[PBE] Si2GeSn (space group Pmm2), -2.4% biaxial strain in the (001) plane: longest distance from Ge to its first shell of neighbours = 2.612 Å, strain normal to the (001) plane = 1.846 %
[PBE] orthorhombic HfGeSi2O8 (space group Pmmm, no. 47), +1.2% uniaxial deformation along [100]: longest distance from Ge to its first shell of neighbours = 1.953 Å, mean transverse strain = -0.412 %
[PBE] orthorhombic Ni2GeSi (space group Pmn21, no. 31), -2.4% uniaxial deformation along [001]: longest distance from Ge to its first shell of neighbours = 2.791 Å, mean transverse strain = 0.767 %
[PBEsol] monoclinic Ba2PbGeF12 (space group C2/m, no. 12), -3% uniaxial deformation along [010]: longest distance from Ge to its first shell of neighbours = 1.823 Å, mean transverse strain = 1.180 %
[LDA] orthorhombic Ge3Si3N8 (space group Imm2, no. 44), (001) in-plane biaxial strain of +3%: longest distance from Ge to its first shell of neighbours = 2.010 Å, strain normal to the (001) plane = -2.285 %
[PBE] orthorhombic Si2GeO6 (space group C222, no. 21), (001) in-plane biaxial strain of -2.4%: longest distance from Ge to its first shell of neighbours = 1.739 Å, strain normal to the (001) plane = 2.881 %
[PBEsol] monoclinic Pt2Ni2GeSi3 (space group Pm, no. 6), +0.5% uniaxial deformation along [010]: longest distance from Ge to its first shell of neighbours = 2.822 Å, mean transverse strain = -0.190 %
[PBE] GeCSi6 (space group Pm), -1.5% biaxial strain in the (001) plane: longest distance from Ge to its first shell of neighbours = 2.078 Å, strain normal to the (001) plane = 0.860 %